Simulation summary

BH₃ on acac-precovered Rh(111) (1.3 acac/nm²) (1.57 nm² cell, acac: acetylacetonate) was studied in rev-vdW-DF2, where its net Bader charge on the adsorbate equals -0.09 e, its work function change on adsorption equals -0.05 eV and its highest harmonic wavenumber of the adsorbate equals 1912 cm-1. Within r2SCAN+rVV10, tBuOH adsorbed on bare Ir(111) (coverage 0.98 per nm², intact) is found to have a net Bader charge on the adsorbate of 0.09 e and a work function change on adsorption of -1.29 eV. Within rev-vdW-DF2, adsorbed Co(CO) on Si-terminated CoSi₂(111) is found to have a net Bader charge on the adsorbate of -0.27 e, a work function change on adsorption (one adsorbate per 1.12 nm²) of 0.21 eV and a highest harmonic wavenumber of the adsorbate of 1993 cm-1. adsorbed CH₃C(CH₃)N on Ni(111) was studied in rev-vdW-DF2, where its net Bader charge on the adsorbate equals -0.45 e, its work function change on adsorption (one adsorbate per 0.85 nm²) equals -1.02 eV and its highest harmonic wavenumber of the adsorbate equals 3009 cm-1.